Calculated properties

crystal	symmetry	theory	result
CuSiO3	P21/m	r2SCAN+U	ρ_calc 3.76 g cm⁻³; E_hull (compound itself excluded from the hull) 48 meV per atom
tetragonal GaSbSi2	No. 111	r2SCAN+rVV10	volume 23.9 Å3/atom